Computed values

formula	symmetry	method	result
Ac2BiPo	P4/mmm	r²SCAN	charge-current spin polarization Pj (majority spin positive) 0.0 %
InTh₂	I4/mcm	r²SCAN	charge-current spin polarization Pj (majority spin positive) 0.0 %; lowest Drude plasma frequency in any crystal direction 3.03 eV; largest principal value of the plasma frequency tensor 3.98 eV; ρλ product 19.2 10⁻¹⁶ Ω m²; ρλ along the best axis 14.4 10⁻¹⁶ Ω m²; resistivity × electron MFP, worst axis 23.0 10⁻¹⁶ Ω m²
In₂Y₅As	Amm2	r²SCAN	charge-current spin polarization Pj (majority spin positive) 0.0 %; lowest Drude plasma frequency in any crystal direction 0.82 eV; largest principal value of the plasma frequency tensor 1.11 eV; ρλ product 77.0 10⁻¹⁶ Ω m²; ρλ along the best axis 65.1 10⁻¹⁶ Ω m²; resistivity × electron MFP, worst axis 104.8 10⁻¹⁶ Ω m²
PdNiSrAs₂	I4/mmm	r²SCAN+rVV10	charge-current spin polarization Pj (majority spin positive) 0.0 %; √⟨v_F²⟩ 4.68 10⁵ m/s; lowest Drude plasma frequency in any crystal direction 1.97 eV; ρλ product 19.5 10⁻¹⁶ Ω m²; ρλ along the best axis 14.5 10⁻¹⁶ Ω m²; resistivity × electron MFP, worst axis 60.8 10⁻¹⁶ Ω m²
cubic perovskite potassium bismuthate	Pm3̄m	r²SCAN	charge-current spin polarization Pj (majority spin positive) 0.0 %; lowest Drude plasma frequency in any crystal direction 2.52 eV; largest principal value of the plasma frequency tensor 2.52 eV; ρλ product 34.7 10⁻¹⁶ Ω m²; ρλ along the best axis 34.7 10⁻¹⁶ Ω m²; resistivity × electron MFP, worst axis 34.7 10⁻¹⁶ Ω m²
ZnAuCa	Pnma	r²SCAN+rVV10	charge-current spin polarization Pj (majority spin positive) 0.0 %; √⟨v_F²⟩ 6.16 10⁵ m/s; lowest Drude plasma frequency in any crystal direction 4.28 eV; ρλ product 13.1 10⁻¹⁶ Ω m²; ρλ along the best axis 10.2 10⁻¹⁶ Ω m²; resistivity × electron MFP, worst axis 18.1 10⁻¹⁶ Ω m²
Zr₄RbS₈	I4/m	r²SCAN+rVV10	charge-current spin polarization Pj (majority spin positive) 0.0 %; √⟨v_F²⟩ 3.06 10⁵ m/s; lowest Drude plasma frequency in any crystal direction 0.84 eV; ρλ product 49.1 10⁻¹⁶ Ω m²; ρλ along the best axis 20.0 10⁻¹⁶ Ω m²; resistivity × electron MFP, worst axis 180.2 10⁻¹⁶ Ω m²
CuThPO	P4/nmm	r²SCAN	charge-current spin polarization Pj (majority spin positive) 0.0 %; lowest Drude plasma frequency in any crystal direction 0.39 eV; largest principal value of the plasma frequency tensor 0.87 eV; ρλ product 295.3 10⁻¹⁶ Ω m²; ρλ along the best axis 227.6 10⁻¹⁶ Ω m²; resistivity × electron MFP, worst axis 729.0 10⁻¹⁶ Ω m²